{"compound": "amorphous Ga2O3", "system": "O atom (bonded to 3 Ga at 1.86 to 2.02 Å) (the lower in coupling of 2 such), pristine, quenched model 6", "method": "HSE06 on r2SCAN geometries", "remark": "such values missed their lab check; a learned potential made the glass", "C_Q(¹⁷O) [MHz]": 5.28}
{"compound": "amorphous ternary oxide containing indium and gallium in a mole ratio of 1 to 2", "system": "O atom (bonded to 2 In and 1 Ga; to 2 In and 2 Ga without the defect; 3.32 Å from the defect) at an O vacancy (charge +2; the missing O was bonded to 1 In and 2 Ga; nearest metals Ga at 2.1 Å, Ga at 2.2 Å, In at 2.9 Å, In at 3.3 Å and Ga at 3.4 Å)", "method": "DFT-r2SCAN", "remark": "such values missed their lab check; a learned potential made the glass", "C_Q(¹⁷O) [MHz]": 3.16, "EFG asymmetry parameter η": 0.16}